First-principles data

thallium bismuth telluride (Tl₅BiTe₄), (110) slab, ~9 Å thick, indexed on the ordered crystal's axes, outermost Tl replaced by Ag by HSE -> electron affinity 3.66 eV
ZnO (Pnma), (100) surface, 14.2 Å film by DFT-LDA -> electron affinity 5.17 eV [experiment: ZnO (P63mc): electron affinity 4.2 eV]